Simulation summary

## Sc4SiC2S (P-6m2)
DFT (r2SCAN) results
nearest neighbours (Sc–C): 2.30 Å
nearest neighbours (Sc–S): 2.64 Å
nearest neighbours (Sc–Si): 2.96 Å

## Fe(AsF3)2(AsF6)2 (P21/c)
r2SCAN+U+rVV10 results
nearest neighbours (As–F): 1.71 Å
nearest neighbours (Fe–F): 2.04 Å

## monoclinic Co5CuLi4O12 (#12)
r2SCAN+U results
nearest neighbours (Co–O): 1.85 Å
nearest neighbours (Cu–O): 1.88 Å
nearest neighbours (Li–O): 2.10 Å

## rhombohedral Al2Zn7Sr3 (#166)
DFT (r2SCAN) results
nearest neighbours (Zn–Al): 2.66 Å
nearest neighbours (Zn–Zn): 2.81 Å
nearest neighbours (Sr–Al): 3.29 Å
nearest neighbours (Sr–Zn): 3.29 Å